Task: estimate the r2SCAN result for Sr2TiO3(TeO3) (R3).
Answer: theoretical density 5.13 g/cm^3, E_compound − E_competing phases 141 meV/atom and cohesive energy 5.40 eV/atom

Q: What does r2SCAN give for rhombohedral BiNi3Se6 (R-3, rhombohedral)?
A: The theoretical density is 6.23 g/cm^3, the E_compound − E_competing phases is 103 meV/atom, the cohesive energy is 3.41 eV/atom and the density of states at the Fermi level is 0.48 per eV per atom.

Task: estimate the r2SCAN result for L21 HfMnRh2.
Answer: theoretical density 11.66 g/cm^3, cohesive energy 5.95 eV/atom and density of states at the Fermi level 0.26 per eV per atom

Task: estimate the r2SCAN+rVV10 result for hexagonal KYI3 (P6322, hexagonal).
Answer: theoretical density 3.86 g/cm^3, E_compound − E_competing phases 83 meV/atom, cohesive energy 3.41 eV/atom and density of states at the Fermi level 0.35 per eV per atom